Relaxed structures from a DFT study of a Si dangling bond (backed by three O) near the interface of SiO2 on Si0.75Ge0.25(001) strained to Si

They can include metastable forms and reference structures, such as a clean host or a free molecule. Learned potentials proposed many of the starting structures, and made any amorphous part.

A reaction's end (Ge20H7O69SSi113, net moment 1 μB), relaxed in r2SCAN:
210
Lattice="10.8886 0 0 0 10.8886 0 0.5327 0.1803 30.2467" pbc="T T T"
O 2.812 8.208 0.153
O 8.322 2.718 0.262
Si 4.408 4.119 0.628
Si 1.655 7.11 0.593
Si 3.938 9.326 0.628
Si 1.283 1.298 0.713
Si 7.247 1.575 0.78
Si 7.449 7.387 0.766
Si 9.137 9.116 0.759
Si 9.429 3.794 0.854
Si 2.814 5.421 1.839
Si 5.577 8.212 1.947
Si 2.828 0.052 1.968
Si 8.311 5.536 1.983
Si 0.095 8.211 1.968
Si 5.678 2.782 2.062
Si 8.288 10.859 2.11
Si 0.042 2.618 2.182
Si 4.212 1.413 3.329
Si 1.501 4.081 3.317
Si 4.2 6.782 3.259
Si 1.47 9.565 3.341
Si 6.992 4.162 3.409
Si 9.698 6.817 3.382
Si 6.847 9.559 3.416
Si 9.612 1.288 3.527
Si 2.872 2.77 4.712
Si 2.867 8.181 4.653
Si 8.294 8.197 4.716
Ge 5.504 0.032 4.794
Si 8.308 2.766 4.786
Ge 0.139 5.42 4.761
Ge 5.526 5.458 4.751
Ge 0.124 10.829 4.843
Ge 1.533 6.844 6.131
Ge 6.941 6.849 6.149
Si 4.15 9.508 6.142
Ge 1.517 1.405 6.153
Ge 6.927 1.419 6.18
Si 4.185 4.088 6.161
Si 9.66 4.069 6.183
Si 9.608 9.487 6.194
Si 8.3 5.439 7.524
Si 2.864 5.456 7.544
Si 5.539 8.203 7.531
Si 11.001 8.162 7.534
Si 2.84 10.882 7.534
Si 8.29 10.895 7.549
Si 11.012 2.734 7.561
Si 5.543 2.767 7.553
Si 4.181 1.389 8.874
Si 9.634 1.379 8.921
Si 1.509 4.078 8.897
Si 6.945 4.093 8.903
Si 4.201 6.839 8.913
Si 9.648 6.8 8.884
Si 1.473 9.523 8.891
Si 6.912 9.544 8.897
Si 8.291 8.171 10.222
Si 2.877 2.748 10.274
Si 8.295 2.755 10.296
Ge 5.568 5.448 10.295
Ge 10.998 5.411 10.274
Si 2.845 8.209 10.279
Ge 5.52 10.919 10.272
Ge 10.99 10.868 10.3
Ge 1.528 1.381 11.684
Ge 6.885 1.424 11.706
Si 4.213 4.076 11.698
Si 9.651 4.072 11.709
Ge 1.508 6.799 11.677
Ge 6.973 6.841 11.701
Si 9.59 9.48 11.65
Si 4.16 9.577 11.685
Si 10.93 8.108 13.011
Si 5.552 8.247 13
Si 8.216 10.831 12.99
Si 11.033 2.726 13.053
Si 2.905 5.439 13.073
Si 8.33 5.44 13.101
Si 2.853 10.913 13.138
Si 5.532 2.79 13.166
Si 9.598 1.296 14.254
Si 1.413 9.438 14.315
Si 1.547 4.064 14.415
Si 4.263 6.896 14.371
Si 6.874 9.538 14.435
Si 6.973 4.142 14.507
Si 9.641 6.807 14.507
Si 4.178 1.428 14.565
Si 10.891 10.759 15.586
Si 8.37 2.659 15.708
Si 2.8 8.168 15.699
Ge 11.082 5.415 15.828
Ge 5.765 5.751 15.84
Si 8.268 8.23 15.81
Ge 5.573 10.928 15.913
Si 3.017 2.978 15.95
O 1.07 0.903 16.285
Si 10.073 3.618 16.996
Si 4.201 4.614 17.076
Si 1.81 6.586 17.122
Si 3.949 9.62 17.097
Si 9.415 9.769 17.103
Si 7.293 1.174 17.161
Si 0.808 2.001 17.448
O 2.314 2.624 17.454
Ge 6.933 7.189 17.502
O 3.022 5.616 17.65
O 8.363 10.916 17.658
H 3.017 10.542 17.805
O 5.016 3.992 18.34
H 9.637 3.984 18.356
O 1.107 7.237 18.438
O 9.991 8.985 18.428
O 6.803 2.026 18.465
Si 5.329 8.568 18.613
O 11.205 1.172 18.753
Si 6.312 3.427 19.111
O 7.54 4.495 19.164
O 9.596 6.433 19.186
Si 10.635 7.69 19.172
Si 8.013 6.048 19.382
O 5.93 9.856 19.461
O 4.737 7.534 19.752
Si 10.924 1.239 20.342
O 5.814 3.147 20.605
O 9.336 1.167 20.709
O 11.05 8.156 20.665
O 0.671 2.628 20.836
O 4.673 0.799 21.038
O 7.763 6.368 20.969
Si 5.645 10.402 20.966
O 0.719 10.8 21.003
O 3.239 2.924 21.317
Si 4.549 7.662 21.362
Si 4.727 2.355 21.489
O 1.58 4.96 21.633
Si 10.951 9.45 21.627
O 7.053 10.863 21.582
O 3.027 7.258 21.723
Si 8.603 0.257 21.848
Si 1.751 3.343 21.805
O 4.916 9.193 21.774
O 9.378 9.724 21.902
O 5.52 6.665 22.173
Si 7.025 6.136 22.401
Si 2.333 6.053 22.559
O 7.037 4.577 22.859
O 5.275 2.555 23
O 0.82 9.16 23.023
O 8.739 1.001 23.267
O 1.438 2.941 23.331
O 3.495 5.251 23.339
O 7.68 7.005 23.603
O 1.341 6.677 23.667
H 2.609 10.521 23.694
H 1.948 2.235 23.764
Si 6.252 3.54 23.839
Si 0.66 8.04 24.182
S 3.404 0.526 24.315
O 10.007 7.751 24.457
Si 8.115 1.238 24.731
O 7.247 2.604 24.7
O 5.381 4.41 24.887
Si 3.947 5.151 24.876
Si 8.571 7.238 24.933
O 7.216 10.832 25.158
O 4.094 6.638 25.497
O 1.337 8.588 25.53
O 2.813 4.298 25.625
O 9.364 1.448 25.736
O 8.715 5.832 25.74
O 7.97 8.392 25.907
O 5.455 8.875 25.983
H 2.767 10.587 26.07
Si 6.906 9.591 26.162
O 0.784 2.712 26.379
Si 4.567 7.68 26.637
Si 2.106 9.386 26.699
Si 2.059 3.591 26.844
Si 10.186 2.258 26.86
O 9.37 3.624 27.204
Si 8.978 5.202 27.212
O 3.256 8.397 27.288
O 3.126 2.614 27.573
O 5.31 4.151 27.65
O 5.407 6.834 27.745
O 6.965 10.21 27.665
O 1.071 9.933 27.807
O 1.629 4.765 27.864
O 10.196 6.047 27.902
O 5.38 1.45 27.969
O 10.37 1.21 28.094
O 7.616 5.373 28.061
Si 4.576 2.824 28.246
Si 6.031 5.45 28.323
Si 6.166 0.246 28.727
Si 0.576 5.549 28.791
Si 11.013 10.79 28.813
O 9.896 9.785 29.429
O 1.374 6.765 29.503
O 5.112 10.198 29.531
H 7.704 7.333 29.577
O 7.216 0.955 29.721
O 4.428 3.123 29.835
O 10.885 4.506 29.87
O 5.766 5.377 29.93
H 2.338 2.434 29.98
O 0.971 0.36 30.104

A reaction's end (Ge20H7O69SSi113, net moment 1 μB), relaxed in r2SCAN:
210
Lattice="10.8886 0 0 0 10.8886 0 0.5327 0.1803 30.2467" pbc="T T T"
Si 1.77 1.004 0.124
H 1.479 2.448 0.061
O 8.38 2.712 0.247
O 2.851 8.204 0.161
Si 4.383 4.121 0.645
Si 1.677 7.12 0.597
Si 7.284 1.578 0.738
Si 9.153 9.1 0.725
Si 3.997 9.295 0.668
Si 9.503 3.77 0.83
Si 7.477 7.364 0.761
Si 2.819 5.432 1.862
Si 2.852 0.039 1.975
Si 5.704 2.778 2.028
Si 8.362 5.515 1.964
Si 0.107 8.216 1.957
Si 5.622 8.176 1.975
Si 8.308 10.851 2.073
Si 0.052 2.676 2.265
Si 4.238 1.42 3.311
Si 4.219 6.774 3.279
Si 1.472 9.57 3.333
Si 1.527 4.102 3.353
Si 7.022 4.149 3.386
Si 9.722 6.815 3.375
Si 6.88 9.561 3.412
Si 9.633 1.267 3.51
Si 2.905 2.77 4.717
Ge 5.558 5.44 4.748
Si 2.882 8.191 4.651
Si 8.32 8.196 4.715
Ge 5.524 0.034 4.784
Si 8.329 2.756 4.772
Ge 0.156 5.438 4.784
Ge 0.138 10.825 4.848
Ge 1.537 1.404 6.149
Ge 6.963 6.845 6.145
Ge 1.556 6.861 6.146
Si 4.17 9.512 6.138
Ge 6.944 1.418 6.18
Si 4.214 4.082 6.168
Si 9.676 4.064 6.177
Si 9.627 9.483 6.201
Si 8.317 5.433 7.524
Si 2.887 5.457 7.545
Si 5.558 8.2 7.525
Si 11.019 8.167 7.549
Si 2.859 10.881 7.534
Si 0.142 2.732 7.558
Si 5.564 2.761 7.563
Si 8.305 10.893 7.55
Si 4.197 1.385 8.879
Si 9.653 1.376 8.921
Si 1.528 4.077 8.896
Si 6.964 4.09 8.909
Si 4.221 6.839 8.915
Si 9.665 6.794 8.887
Si 1.493 9.527 8.9
Si 6.928 9.539 8.897
Si 8.305 8.165 10.224
Si 2.893 2.745 10.277
Si 8.314 2.751 10.3
Ge 5.585 5.445 10.299
Ge 11.016 5.406 10.278
Si 2.864 8.205 10.284
Ge 5.535 10.911 10.276
Ge 11.007 10.869 10.306
Ge 1.544 1.38 11.691
Ge 6.901 1.419 11.708
Si 4.229 4.074 11.701
Si 9.668 4.067 11.715
Ge 1.524 6.795 11.681
Ge 6.988 6.837 11.707
Si 9.606 9.476 11.651
Si 4.177 9.571 11.694
Si 10.943 8.104 13.014
Si 5.566 8.238 13.009
Si 8.232 10.824 12.992
Si 11.049 2.723 13.062
Si 2.92 5.434 13.079
Si 8.345 5.435 13.107
Si 2.867 10.909 13.144
Si 5.546 2.786 13.168
Si 9.612 1.289 14.258
Si 1.425 9.432 14.321
Si 1.564 4.06 14.425
Si 4.275 6.888 14.384
Si 6.89 9.529 14.44
Si 6.985 4.137 14.513
Si 9.656 6.802 14.512
Si 4.192 1.426 14.569
Si 10.902 10.752 15.592
Si 8.384 2.653 15.71
Si 2.807 8.16 15.709
Ge 11.097 5.412 15.836
Si 8.28 8.221 15.819
Ge 5.775 5.739 15.854
Ge 5.589 10.924 15.91
Si 3.032 2.973 15.963
O 1.08 0.899 16.289
Si 10.084 3.614 17
Si 4.212 4.606 17.099
Si 1.817 6.58 17.14
Si 3.96 9.621 17.091
Si 9.427 9.76 17.111
Si 7.306 1.166 17.161
Si 0.817 1.995 17.454
O 2.324 2.617 17.462
Ge 6.944 7.178 17.513
O 3.032 5.611 17.665
O 8.375 10.909 17.662
H 3.033 10.544 17.803
O 5.023 3.99 18.37
H 9.645 3.982 18.359
O 9.998 8.975 18.438
O 6.81 2.02 18.461
O 1.108 7.223 18.459
Si 5.336 8.567 18.605
O 11.213 1.165 18.757
Si 6.324 3.412 19.127
O 7.55 4.482 19.181
O 9.594 6.428 19.215
Si 10.636 7.683 19.192
Si 8.012 6.037 19.405
O 5.935 9.852 19.459
O 4.73 7.541 19.744
Si 10.921 1.223 20.344
O 5.844 3.104 20.623
O 9.329 1.158 20.698
O 11.042 8.15 20.687
O 0.655 2.612 20.85
O 4.648 0.784 21.028
O 7.748 6.346 20.994
Si 5.639 10.403 20.958
O 0.713 10.787 21.002
O 3.244 2.958 21.216
Si 4.539 7.67 21.351
Si 4.702 2.343 21.468
O 1.591 4.971 21.566
Si 10.947 9.449 21.649
O 7.042 10.873 21.578
O 3.01 7.286 21.71
Si 8.594 0.261 21.845
Si 1.766 3.352 21.752
O 4.922 9.193 21.779
O 9.37 9.73 21.917
O 5.485 6.652 22.162
Si 6.982 6.11 22.411
Si 2.308 6.068 22.511
O 6.965 4.547 22.859
O 5.171 2.537 23.008
O 0.808 9.153 23.045
O 8.716 1.025 23.255
O 1.478 2.845 23.254
O 3.456 5.25 23.309
O 1.296 6.65 23.619
O 7.608 6.964 23.637
Si 6.173 3.512 23.834
H 1.953 3.212 24.006
Si 0.619 8.006 24.169
O 9.957 7.713 24.384
H 3.235 10.313 24.483
Si 8.07 1.233 24.714
O 7.167 2.575 24.691
O 5.315 4.394 24.889
Si 3.89 5.142 24.853
Si 8.542 7.22 24.933
O 7.187 10.805 25.111
S 2.874 0.178 25.537
O 2.717 4.23 25.507
O 4.006 6.604 25.521
O 1.262 8.457 25.568
O 9.299 1.476 25.733
O 8.714 5.83 25.762
O 7.979 8.393 25.908
O 5.461 8.809 25.923
Si 6.885 9.573 26.132
O 0.713 2.759 26.398
Si 4.523 7.678 26.622
Si 2.075 9.411 26.59
Si 2.002 3.63 26.825
Si 10.121 2.268 26.867
O 9.309 3.629 27.242
Si 8.939 5.213 27.244
O 3.237 8.457 27.235
O 3.075 2.693 27.577
O 6.916 10.223 27.62
O 5.275 4.148 27.671
O 5.34 6.835 27.749
O 1.095 9.996 27.737
O 1.614 4.878 27.766
O 5.333 1.459 28.014
O 10.143 6.054 27.964
O 10.316 1.192 28.071
O 7.564 5.402 28.063
Si 4.524 2.833 28.269
Si 5.981 5.461 28.33
Si 6.17 0.255 28.723
Si 0.577 5.578 28.783
Si 10.993 10.773 28.762
H 3.172 0.806 29.235
O 9.909 9.734 29.381
O 1.382 6.78 29.51
H 7.691 7.319 29.579
O 5.21 10.171 29.593
O 7.266 0.986 29.656
O 10.97 4.471 29.845
O 4.342 3.139 29.86
O 5.723 5.382 29.936
O 0.905 0.371 30.081

A reaction's end (Ge20H7O69SSi113, net moment 1 μB), relaxed in HSE06:
210
Lattice="10.8886 0 0 0 10.8886 0 0.5327 0.1803 30.2467" pbc="T T T"
O 2.821 8.192 0.175
O 8.325 2.711 0.279
Si 4.405 4.128 0.641
Si 1.661 7.101 0.61
Si 3.939 9.314 0.647
Si 1.276 1.266 0.715
Si 7.247 1.568 0.78
Si 7.455 7.377 0.796
Si 9.132 9.114 0.783
Si 9.441 3.78 0.856
Si 2.821 5.424 1.861
Si 2.818 0.03 1.98
Si 8.322 5.522 1.991
Si 0.095 8.203 1.974
Si 5.58 8.203 1.963
Si 5.675 2.772 2.057
Si 8.283 10.857 2.122
Si 0.054 2.607 2.182
Si 4.207 1.404 3.325
Si 1.507 4.072 3.321
Si 4.204 6.779 3.274
Si 6.995 4.148 3.405
Si 9.702 6.809 3.385
Si 1.469 9.548 3.353
Si 6.847 9.552 3.424
Si 9.616 1.285 3.528
Si 2.877 2.762 4.712
Si 2.87 8.173 4.662
Si 8.298 8.19 4.714
Si 8.312 2.76 4.784
Ge 0.144 5.411 4.762
Ge 5.534 5.447 4.751
Ge 0.124 10.821 4.845
Ge 5.5 10.916 4.794
Ge 1.537 6.834 6.134
Ge 6.946 6.841 6.148
Si 4.151 9.502 6.145
Ge 1.521 1.397 6.152
Ge 6.93 1.412 6.176
Si 4.19 4.078 6.159
Si 9.663 4.062 6.18
Si 9.609 9.478 6.193
Si 5.549 2.76 7.548
Si 2.871 5.447 7.541
Si 8.306 5.431 7.52
Si 5.543 8.198 7.526
Si 11.004 8.155 7.529
Si 2.845 10.875 7.532
Si 8.293 10.887 7.544
Si 11.014 2.728 7.555
Si 4.186 1.384 8.866
Si 9.637 1.372 8.911
Si 1.515 4.07 8.889
Si 6.951 4.085 8.894
Si 4.204 6.834 8.905
Si 9.652 6.793 8.876
Si 1.477 9.515 8.882
Si 6.917 9.536 8.889
Si 8.296 8.164 10.21
Si 2.884 2.741 10.261
Si 8.3 2.748 10.285
Ge 5.574 5.442 10.282
Ge 11.005 5.407 10.264
Si 2.849 8.203 10.268
Ge 5.527 10.913 10.263
Ge 10.995 10.861 10.287
Si 9.595 9.473 11.635
Ge 1.536 1.372 11.668
Ge 6.893 1.418 11.698
Si 4.219 4.069 11.681
Si 9.655 4.066 11.693
Ge 1.514 6.795 11.669
Ge 6.978 6.835 11.687
Si 4.163 9.571 11.671
Si 11.039 2.722 13.03
Si 10.935 8.109 12.999
Si 5.554 8.241 12.981
Si 8.229 10.821 12.976
Si 5.534 2.787 13.149
Si 2.915 5.432 13.056
Si 8.336 5.433 13.082
Si 2.859 10.906 13.123
Si 9.615 1.29 14.232
Si 1.42 9.437 14.304
Si 1.554 4.057 14.388
Si 4.268 6.891 14.354
Si 6.878 9.527 14.412
Si 4.181 1.423 14.545
Si 6.977 4.137 14.484
Si 9.643 6.803 14.483
Si 10.895 10.754 15.574
Si 8.378 2.652 15.67
Si 2.806 8.16 15.682
Ge 11.091 5.412 15.791
Ge 5.773 5.747 15.821
Si 8.261 8.215 15.787
Si 3.016 2.974 15.926
Ge 5.581 10.921 15.883
O 1.061 0.873 16.319
Si 10.075 3.618 16.953
Si 7.304 1.169 17.122
Si 4.204 4.606 17.052
Si 1.813 6.575 17.101
Si 3.96 9.615 17.07
Si 9.409 9.754 17.068
Si 0.807 2.011 17.441
O 2.312 2.629 17.423
Ge 6.939 7.176 17.492
O 3.026 5.608 17.623
O 8.37 10.91 17.619
H 3.033 10.536 17.78
O 5.029 3.988 18.311
H 9.629 4.002 18.303
O 6.815 2.031 18.417
O 1.098 7.217 18.413
O 9.993 8.966 18.384
Si 5.338 8.57 18.588
O 11.215 1.249 18.784
Si 6.324 3.422 19.078
O 7.549 4.489 19.142
Si 10.636 7.687 19.15
O 9.593 6.435 19.192
Si 8.017 6.037 19.385
O 5.939 9.86 19.429
O 4.746 7.551 19.738
Si 10.927 1.26 20.367
O 5.834 3.127 20.57
O 11.058 8.172 20.633
O 9.339 1.195 20.726
O 0.666 2.625 20.925
Si 5.652 10.422 20.921
O 4.66 0.803 20.992
O 7.762 6.331 20.975
O 0.709 10.803 20.988
O 3.253 2.97 21.235
Si 4.566 7.683 21.344
Si 4.721 2.361 21.441
O 7.048 10.894 21.546
O 1.602 4.984 21.645
Si 10.939 9.454 21.607
O 3.049 7.281 21.715
O 4.928 9.219 21.747
Si 8.599 0.26 21.835
Si 1.79 3.368 21.801
O 9.359 9.723 21.846
O 5.532 6.696 22.164
Si 7.019 6.127 22.407
Si 2.344 6.096 22.558
O 6.984 4.572 22.869
O 5.231 2.549 22.96
O 0.78 9.172 23.011
H 3.607 10.562 23.219
O 8.733 0.955 23.275
O 1.548 2.846 23.31
O 3.484 5.268 23.349
O 7.673 6.976 23.618
O 1.362 6.719 23.663
Si 6.206 3.508 23.822
H 1.959 3.308 24.048
Si 0.651 8.07 24.187
H 2.34 0.704 24.263
O 10.001 7.724 24.42
S 3.474 10.918 24.511
Si 8.094 1.216 24.727
O 7.211 2.567 24.659
O 5.328 4.345 24.892
Si 3.924 5.128 24.887
Si 8.579 7.229 24.935
O 7.203 10.812 25.165
O 2.734 4.236 25.547
O 4.071 6.579 25.555
O 1.277 8.6 25.556
O 9.331 1.465 25.734
O 8.732 5.834 25.757
O 7.992 8.392 25.906
O 5.477 8.816 25.962
Si 6.904 9.567 26.168
O 0.76 2.704 26.394
Si 4.542 7.675 26.651
Si 2.098 9.471 26.665
Si 10.156 2.249 26.872
Si 2.031 3.588 26.851
O 9.357 3.624 27.217
Si 8.968 5.203 27.229
O 3.241 8.427 27.246
O 3.121 2.647 27.572
O 5.301 4.16 27.665
O 6.923 10.204 27.663
O 1.614 4.792 27.829
O 5.377 6.841 27.775
O 1.019 9.884 27.829
O 10.177 6.037 27.941
O 5.359 1.46 28.008
O 10.344 1.189 28.088
O 7.598 5.386 28.056
Si 4.565 2.84 28.263
Si 6.017 5.462 28.337
Si 6.153 0.246 28.74
Si 0.573 5.543 28.802
Si 10.987 10.767 28.815
O 1.383 6.734 29.53
O 9.86 9.788 29.457
H 7.714 7.323 29.607
O 5.118 10.201 29.564
O 7.219 0.95 29.72
O 4.394 3.156 29.844
O 10.905 4.476 29.87
O 5.769 5.377 29.943
H 2.365 2.383 29.986
O 0.935 0.358 30.107

A reaction's end (Ge20H7O69SSi113, net moment 1 μB), relaxed in HSE06:
210
Lattice="10.8886 0 0 0 10.8886 0 0.5327 0.1803 30.2467" pbc="T T T"
O 2.831 8.203 0.169
O 8.334 2.728 0.268
Si 1.67 7.113 0.611
Si 3.951 9.325 0.641
Si 1.308 1.286 0.716
Si 4.424 4.142 0.655
Si 7.258 1.581 0.77
Si 9.454 3.791 0.849
Si 7.482 7.395 0.78
Si 9.176 9.124 0.754
Si 2.828 5.432 1.86
Si 5.599 8.212 1.949
Si 2.837 0.04 1.983
Si 8.339 5.536 1.984
Si 0.115 8.215 1.982
Si 5.697 2.784 2.064
Si 8.304 10.864 2.096
Si 0.06 2.608 2.177
Si 4.227 1.414 3.327
Si 1.516 4.074 3.317
Si 4.22 6.789 3.267
Si 7.016 4.162 3.407
Si 9.717 6.818 3.385
Si 1.487 9.56 3.358
Si 6.87 9.56 3.408
Si 9.623 1.288 3.522
Si 2.889 2.769 4.711
Ge 5.546 5.456 4.747
Si 2.888 8.181 4.66
Si 8.311 8.198 4.71
Ge 5.522 0.032 4.787
Si 8.326 2.766 4.783
Ge 0.156 5.415 4.76
Ge 0.134 10.83 4.844
Ge 1.551 6.839 6.131
Ge 6.958 6.849 6.146
Si 4.169 9.509 6.141
Ge 1.532 1.405 6.151
Ge 6.944 1.418 6.176
Si 4.202 4.085 6.157
Si 9.676 4.067 6.181
Si 9.62 9.484 6.192
Si 5.558 2.765 7.547
Si 8.316 5.435 7.518
Si 2.882 5.451 7.541
Si 5.555 8.203 7.527
Si 11.015 8.159 7.527
Si 2.857 10.879 7.529
Si 8.304 10.892 7.544
Si 0.137 2.733 7.557
Si 4.196 1.388 8.865
Si 9.647 1.377 8.912
Si 1.525 4.075 8.89
Si 6.961 4.089 8.893
Si 4.215 6.838 8.905
Si 9.662 6.797 8.875
Si 1.489 9.518 8.88
Si 6.927 9.541 8.89
Si 8.305 8.167 10.211
Si 2.892 2.744 10.262
Si 8.307 2.75 10.285
Ge 5.583 5.444 10.282
Ge 11.013 5.409 10.265
Si 2.857 8.205 10.268
Ge 5.534 10.916 10.264
Ge 11.004 10.863 10.286
Si 9.604 9.475 11.636
Ge 1.543 1.374 11.67
Ge 6.9 1.419 11.7
Si 4.227 4.072 11.683
Si 9.662 4.067 11.694
Ge 1.521 6.798 11.671
Ge 6.985 6.837 11.689
Si 4.17 9.572 11.673
Si 11.043 2.72 13.033
Si 10.94 8.111 13.002
Si 5.559 8.24 12.984
Si 8.235 10.821 12.978
Si 2.92 5.433 13.058
Si 8.341 5.433 13.084
Si 2.865 10.906 13.126
Si 5.539 2.787 13.151
Si 9.619 1.288 14.237
Si 1.426 9.437 14.309
Si 1.558 4.056 14.389
Si 4.272 6.891 14.358
Si 6.884 9.527 14.415
Si 4.186 1.424 14.547
Si 6.981 4.136 14.486
Si 9.646 6.804 14.486
Si 10.896 10.75 15.58
Si 8.38 2.65 15.675
Si 2.811 8.161 15.689
Ge 11.095 5.411 15.791
Ge 5.773 5.74 15.823
Si 8.26 8.21 15.795
Si 3.016 2.971 15.93
Ge 5.587 10.922 15.884
O 1.058 0.871 16.326
Si 10.076 3.619 16.956
Si 7.306 1.167 17.131
Si 4.204 4.601 17.057
Si 1.814 6.573 17.103
Si 3.968 9.62 17.074
Si 9.409 9.748 17.075
Si 0.805 2.01 17.447
O 2.31 2.627 17.426
Ge 6.933 7.167 17.496
O 3.026 5.604 17.624
O 8.373 10.908 17.623
H 3.038 10.543 17.778
O 5.026 3.982 18.316
H 9.625 4.006 18.303
O 6.812 2.025 18.426
O 1.093 7.208 18.415
O 9.991 8.958 18.391
Si 5.334 8.562 18.594
O 11.209 1.25 18.789
Si 6.315 3.411 19.092
O 7.541 4.478 19.158
O 9.585 6.423 19.191
Si 10.629 7.673 19.153
Si 8.009 6.027 19.391
O 5.959 9.829 19.448
O 4.708 7.546 19.727
Si 10.912 1.237 20.371
O 5.815 3.119 20.582
O 11.045 8.144 20.641
O 9.323 1.166 20.723
Si 5.648 10.393 20.938
O 4.672 0.784 20.962
O 0.647 2.592 20.955
O 7.757 6.329 20.98
O 0.691 10.77 20.973
O 3.24 2.935 21.247
Si 4.538 7.668 21.336
Si 4.709 2.328 21.444
O 1.598 4.951 21.637
Si 10.929 9.43 21.61
O 7.038 10.87 21.581
O 3.021 7.263 21.71
Si 8.592 0.237 21.843
Si 1.779 3.335 21.818
O 4.924 9.189 21.754
O 9.35 9.699 21.857
O 5.497 6.653 22.131
Si 6.986 6.104 22.395
Si 2.328 6.069 22.548
H 2.822 0.197 22.778
O 6.963 4.545 22.844
O 5.215 2.506 22.972
O 0.767 9.145 23.018
O 8.749 0.944 23.278
O 1.538 2.843 23.336
O 3.473 5.257 23.35
O 7.599 6.95 23.631
O 1.331 6.677 23.652
Si 6.195 3.486 23.809
H 1.969 3.299 24.064
Si 0.604 8.019 24.163
O 9.947 7.687 24.355
O 7.213 2.562 24.649
Si 8.104 1.218 24.724
O 5.327 4.331 24.882
Si 3.927 5.12 24.882
Si 8.537 7.214 24.921
H 1.938 0.605 25.087
O 7.21 10.819 25.167
O 4.085 6.575 25.547
S 3.076 10.919 25.511
O 2.746 4.232 25.558
O 1.183 8.512 25.573
O 9.336 1.483 25.735
O 8.715 5.833 25.76
O 7.978 8.39 25.897
O 5.467 8.832 25.968
Si 6.902 9.575 26.165
O 0.753 2.739 26.414
Si 4.544 7.676 26.64
Si 2.074 9.402 26.585
Si 10.149 2.273 26.879
Si 2.029 3.618 26.868
O 9.341 3.639 27.231
Si 8.956 5.219 27.237
O 3.225 8.429 27.211
O 3.103 2.696 27.633
O 5.295 4.182 27.671
O 1.089 9.998 27.722
O 6.923 10.214 27.66
O 1.608 4.849 27.81
O 5.362 6.859 27.784
O 10.16 6.058 27.95
O 5.362 1.481 28.001
O 10.341 1.207 28.09
O 7.587 5.41 28.064
Si 4.569 2.859 28.277
Si 6.008 5.482 28.347
Si 6.153 0.265 28.733
Si 0.566 5.572 28.801
Si 11.046 10.797 28.776
O 9.963 9.772 29.425
O 1.373 6.765 29.533
H 7.737 7.333 29.594
O 5.117 10.22 29.556
O 7.224 0.965 29.711
O 4.44 3.156 29.863
O 10.92 4.489 29.863
O 1.019 0.384 30.049
H 2.405 2.443 30.033
O 5.768 5.402 29.952
